Simulation summary

formula & space group & system & theory & remark & result & measured \\
\hline
NiSi$_{2}$ (nickel disilicide) & - & (335) facet, CaF2 type, unreconstructed, vicinal of (111), intact Si-Ni-Si terrace layer, 2nd lowest-energy edge (PBEsol, midpoint μ), min. CN = 5 at Si, ΔN_Si = +1 per period vs. bulk + terraces & r2SCAN+rVV10 on rescaled PBEsol geometries & not checked against measurements & surface energy (chemical potentials midway between the pure elements' limits) 1.67 J/m2 & - \\
substrate-free brookite-type TiO$_{2}$ film ((001) orientation, 6 cation layers) & - & Miller indices referred to a 9.2 × 5.4 × 5.1 Å cell, 7 H$_{2}$O adsorbed per 50 Å² surface cell on each side & r2SCAN on r2SCAN+rVV10 geometries & the same calculation in r2SCAN+rVV10 missed its lab check & surface energy (mean of both faces, relative to the crystal and free H2O at 0 K) -0.88 J/m2; energy change from the bare film (per H2O taken up, negative if favorable) -0.904 eV & - \\
a free-standing (001) film of 6 cation layers cut from monoclinic (P21/c) Hf0.5Zr0.5O2 & - & Hf and Zr in alternate planes, with 1 HF taken up on each face per 27 Å² cell & HSE06 on r2SCAN+rVV10 geometries & not checked against measurements & surface energy (mean of both faces, relative to the crystal and free HF at 0 K) 0.14 J/m2; energy relative to the bulk monoclinic (P21/c) phase and free HF at 0 K 38.2 meV per cation; energy of the crystal that it was cut from relative to the bulk monoclinic (P21/c) phase 0.1 meV per cation; energy change from the bare film (per HF taken up, negative if favorable) -2.329 eV & - \\
free-standing (001) slab of monoclinic (P21/c) ZrO$_{2}$ with 2 cation layers & - & surface loading of 2 H$_{2}$O for every 27 Å² of each face & HSE06 on r2SCAN+rVV10 geometries & the same calculation in r2SCAN+rVV10 missed its lab check & surface energy (mean of both faces, relative to the crystal and free H2O at 0 K) 0.02 J/m2; energy change from the bare film (per H2O taken up, negative if favorable) -1.402 eV & - \\
free-standing (001) slab of monoclinic (P21/c) HfO$_{2}$ with 5 cation layers & - & clean surface & LDA on r2SCAN+rVV10 geometries & not checked against measurements & surface energy (mean of both faces) 1.98 J/m2; energy relative to the bulk monoclinic (P21/c) phase 652.3 meV per cation; magnitude of the difference between its faces' vacuum levels 0.01 eV & - \\
W & Im-3m & (750) surface, unreconstructed, vicinal to (110) & PBEsol & not checked against measurements & surface energy 3.88 J/m2 & W (Im-3m): mean surface energy 2.9 J/m² (crystal-vapour) \\
unsupported orthorhombic GeO$_{2}$(110) film (α-PbO$_{2}$ type, Pbcn, 5 cation layers) & - & Miller indices referred to a 4.3 × 5.3 × 4.8 Å cell, clean surface & one-shot HSE06 on r2SCAN+rVV10 orbitals and geometries & not checked against measurements & surface energy (mean of both faces) 1.30 J/m2; energy relative to the bulk rutile (P42/mnm) phase 379.4 meV per cation; energy of the crystal that it was cut from relative to the bulk rutile (P42/mnm) phase 115 meV per cation & - \\
a free-standing (10-10) film of 12 cation layers cut from α (corundum, R-3c) Al2O3 & - & indexed on a 4.8 × 4.8 × 13.0 Å cell, with 3 × (O replaced by 2 F) on each face per 62 Å² cell & LDA on r2SCAN+rVV10 geometries & not checked against measurements & surface energy (mean of both faces, relative to the crystal and free HF and H2O at 0 K) 0.51 J/m2; energy relative to the bulk α (corundum, R-3c) phase and free HF and H2O at 0 K 81.7 meV per cation; energy change from the bare film (per O replaced by 2 F, taking up HF and giving off H2O, negative if favorable) -2.674 eV; magnitude of the difference between its faces' vacuum levels 0.01 eV & - \\
WSi$_{2}$ (tungsten disilicide) & - & (2 2 -1) face, C11b structure, unreconstructed, vicinal to (110), second lowest-energy edge termination in PBEsol at midway chemical potentials, whose least coordinated atom is Si with 5 neighbours, stoichiometric & RPBE on rescaled PBEsol geometries & not checked against measurements & surface energy 2.20 J/m2 & - \\
orthorhombic IrSi (iridium monosilicide) & Pnma & (101) facet, outer planes as cut: Ir2/Si/Si/Si at depths of 0.0/0.2/0.7/1.7 Å, axes: 5.6 × 3.3 × 6.3 Å & optB88-vdW//rev-vdW-DF2 & not checked against measurements & surface energy 2.26 J/m2 & - \\
hexagonal Ru (ruthenium) & P6$_{3}$/mmc & (1 1 -2 11) face, vicinal to (0001), no surface reconstruction & r2SCAN+rVV10 on rescaled PBEsol geometries & not checked against measurements & surface energy 3.60 J/m2 & - \\
cubic Cu (copper) & Fm-3m & (9 9 -1) face, vicinal to (110), no surface reconstruction & LDA on rescaled PBEsol geometries & not checked against measurements & surface energy 2.07 J/m2 & - \\